When a Zn atom (bonded to 4 O; to 5 O without the defect; 2.25 Å from the defect) at an O vacancy holding two H (charge +2; as one H on metal and a hydroxyl; the missing O was bonded to 2 In and 2 Zn; nearest metals In at 1.9 Å, Zn at 2.1 Å, Zn at 2.2 Å, In at 2.6 Å and Zn at 3.7 Å) in amorphous 5:1:3 indium-gallium-zinc oxide is calculated with r2SCAN (remark: such values missed their lab check; a learned potential made the glass), the electric quadrupole interaction constant C_Q(⁶⁷Zn) is 12.3 MHz and the EFG tensor asymmetry is 0.33.
When an In atom (with a share of the trapped electrons; neighbours O at 2.19 and 2.22 Å; nearest metal Ga at 3.28 Å; 2.49 Å from the defect) at an O vacancy holding one H (charge -1; as H on metal; the missing O was bonded to 1 In and 2 Ga; nearest metals Ga at 1.8 Å, Ga at 2.0 Å, In at 2.5 Å, Zn at 3.3 Å and Ga at 3.4 Å) in amorphous In-Ga-Zn oxide (In:Ga:Zn = 1:4:1) is calculated with LAK ΔSCF on r2SCAN geometries (remark: not checked against measurements; a learned potential made the glass; it may ionize in a larger cell; metals trap two of the electrons, and in HSE06 such forms are almost never as stable as charge +1; without the cell's charged background, about 0.2 eV higher per unit of positive charge), the In 3d XPS binding energy shift vs. the mean over In atoms in the defect-free film is -1.05 eV.
When the second transition state in the aqueous cleavage of the Si-O bond of Si(CH3)(OH)2-OSi(OH)3 (a cluster model of a low-k organosilicate) by HF with H3PO4 (3 further explicit waters, etchant at 1 mol/L, its parts already together, associative path; at this point: Si-O breaks and H transfer) is calculated with B3LYP-D4/C-PCM, the Si–O(leaving group) distance is 1.925 Å and the imaginary frequency (absolute value) is 618 1/cm.
When the band of the rock of CH3 bonded to Al (2 modes per cell) at the reacting site before the step O-AlMe(OiPr)* + H2O → O-Al(OH)(OiPr)* + CH4 (earlier: AlMe2(OiPr) monomer binds at O-H and loses Me as CH4) on amorphous InGaZnO4 surface carrying 6.9 × 10¹⁴ OH/cm² (1.2 nm² supercell) is calculated with rev-vdW-DF2 (remark: not checked against measurements; one small patch, and a learned potential made the glass), the surface-normal component of the infrared intensity per cell is 9.6 km/mol.
We ran RPBE//r2SCAN+rVV10 on the ligand transfer F* + TiCl4 → Cl* + TiFCl3, which hands Cl to a top Y atom (originally bonded to 8 F) on YF3(010) (1.66 nm² cell) (remark: not checked against measurements) and found that its ΔE_ads before reaction (negative if bound) is 0.50 eV, its net reaction energy including product desorption, relative to the separated reactants is 0.06 eV, its final-state energy before desorption, relative to the separated reactants is 0.42 eV and its desorption energy (E_des) of the gas-phase product is -0.36 eV.
We ran r2SCAN on HSE06 geometries on a defect pair of tungsten replacing hafnium and a hafnium vacancy (WHf–VHf) in monoclinic hafnium dioxide [P2_1/c] (charge -3, spin 1/2, about C1 symmetry, nucleus: O with 1 W at 1.85 Å and 1 Hf at 2.01 Å, 1.85 Å from the atom with the most spin) (remark: the sign means little, as η is near 1) and found that its e²qQ/h for ¹⁷O is 2.65 MHz.
We ran HSE06//r2SCAN+rVV10 on the reaction H2O(g) → O(surface) + H2(g) on H-terminated 4H-SiC(000-1) (one H per top C atom) after adsorption of 6.1 O per nm² (surface unit cell of 0.98 nm²) (remark: r2SCAN+rVV10 missed its lab check on metals; a rebuilt layer, which a real surface needn't reach; on the hexagonally stacked one of this polytype's two terraces; this coverage is unstable against its neighbours, or a lower structure was missed) and found that its integral reaction energy at this coverage, averaged from zero coverage is 0.37 eV.
We ran r2SCAN molecular dynamics on a recoiling B atom in BN (hexagonal BN structure, bonded to 3 N, 192-atom cell at 0 K, at r2SCAN+rVV10's lattice, kicked along [0.37 -1 0.63 0.62], 58° from pointing at a bonded neighbour, on a line that passes 0.6 Å from the N atom 4.1 Å ahead) (remark: not checked against measurements; from the kinematics of one head-on collision with a free atom) and found that its minimum xenon ion kinetic energy to reach the recoil threshold for any stable defect is 133 eV and its minimum incident electron energy to transfer the threshold displacement energy (any surviving defect) is 159 keV.